DFT results

At the LAK level, WMoO6 (P4/nmm) (remark: doubtful: it includes the strain energy of another functional's geometry) shows a formation energy of -2.3 eV/atom. According to LDA, cubic GeTe (Fm-3m) has a formation energy of -0.1 eV/atom. Experiment gives GeTe (R3m) a formation enthalpy of -7.8 kcal/mol (298 K). At the LDA level, TaWSe2Te2 (P-6m2) (remark: doubtful: it includes the strain energy of another functional's geometry) shows a formation energy of -0.3 eV/atom. At the PBE level, Al2BiAs (P-4m2) shows a formation energy of -0.2 eV/atom. According to PBE, GeBi2Se2Te2 (I-4m2) has a formation energy of -0.1 eV/atom. According to r2SCAN, rock-salt AlP (Fm-3m) has a formation energy of -0.4 eV/atom. In experiments on AlP (F-43m), the formation enthalpy is -166.5 kJ/mol (single crystal, 298 K). At the PET-MAD-S 1.6 (machine-learned potential) level, ordered InP0.8Sb0.2 (Imm2) shows a formation energy of -0.3 eV/atom. At the r2SCAN level, Ru2IrNi (P3m1) (remark: doubtful: it includes the strain energy of another functional's geometry) shows a formation energy of 0.0 eV/atom.